DFT results

Q: What does DFT-HSE06 give for Sn on the Al site in aluminum arsenide (net charge +1 e)?
A: The Sn-As bond length (4 nearest As atoms) is 2.59 Å and the harmonic tin–arsenic stretch constant for the 4 closest arsenic atoms is 6.9 eV/Å².